DFT results

Ca2 In2 La2 N1 [I4/mmm, #139], (001) facet | DFT (r2SCAN) | surface energy 0.3 J/m2
Sn1 Ti3 [Pm$\bar{3}$n, #223], (310) facet | DFT (r2SCAN) | surface energy 1.8 J/m2
NaNdBr4 [P-1], (110) surface | r²SCAN+rVV10 | surface energy 0.3 J/m2
ZrGe2 [Cmcm], (001) surface | DFT (r2SCAN) | surface energy 1.2 J/m2
Ca1 In2 Sb2 [P6$_3$/mmc, #194], (0001) facet | r²SCAN+rVV10 | surface energy 0.8 J/m2
ordered Mg$_{0.2}$Zn$_{0.8}$Te [P3m1, #156], (11$\bar{2}$0) facet | r²SCAN+rVV10 | surface energy 0.4 J/m2
In2 Rh6 Si1 [Fm$\bar{3}$m, #225], (110) facet | DFT (r2SCAN) | surface energy 1.6 J/m2
AlTi2O5 [C2/m], (110) surface | DFT (r2SCAN) | surface energy 1.0 J/m2
Cr1 Rh3 [P$\bar{6}$m2, #187], (0001) facet | DFT (r2SCAN) | surface energy 1.9 J/m2
ZnCr5Se8 [C2/m], (100) surface | DFT (r2SCAN) | surface energy 0.4 J/m2
N2 Pb3 Sr9 [P$\bar{3}$m1, #164], (01$\bar{1}$2) facet | DFT (r2SCAN) | surface energy 0.7 J/m2
cubic AlAs, (311) facet | DFT-PBEsol (remark: may be polar) | surface energy 1.0 J/m2
baddeleyite-type NbON [P2$_1$/c, #14], (111) facet | r²SCAN+rVV10 | surface energy 1.7 J/m2
Ge1 Li2 Sr1 Te4 [I$\bar{4}$2m, #121], (110) facet | DFT (r2SCAN) | surface energy 0.3 J/m2
In1 Nd1 Pt1 [P$\bar{6}$2m, #189], (20$\bar{2}$1) facet | DFT (r2SCAN) | surface energy 1.1 J/m2
Cu5 Ge1 [R32, #155], (01$\bar{1}$2) facet | DFT-PBEsol | surface energy 1.6 J/m2
Be1 Cu2 Sn1 Te4 [I$\bar{4}$2m, #121], (110) facet | r²SCAN+rVV10 | surface energy 0.5 J/m2
O5 Sc4 [I4/m, #87], (101) facet | DFT (r2SCAN) | surface energy 1.5 J/m2
Nb2Co21B6 [Fm-3m], (111) surface | DFT (r2SCAN) | surface energy 2.7 J/m2
Sc2CoIn8 [P4/mmm], (112) surface, no spin | DFT (r2SCAN) | surface energy 0.8 J/m2
CuV2Te4 [C2/m], (001) surface | DFT (r2SCAN) | surface energy 0.3 J/m2
Al1 Pd6 V1 [P4/mmm, #123], (111) facet | DFT-PBEsol | surface energy 2.0 J/m2
antiperovskite Y$_3$TlC, (310) facet | DFT (r2SCAN) | surface energy 1.5 J/m2
Zr5AlSn2 [I4/mcm], (001) surface | DFT-PBEsol | surface energy 1.8 J/m2